Calculated properties

| formula | symmetry | system | functional | remark | result |
|---|---|---|---|---|---|
| Ti3TaAl8 | Amm2 | neutral Ti vacancy (site 2 of 3), 36-atom cell, from the pure elements | DFT (LDA) | doubtful: it includes the strain energy of another functional's geometry | formation energy E_f 2.3 eV |
| Pt3CoMn4 | #47 | - | DFT-r2SCAN | - | calculated E_gap 0.0 eV |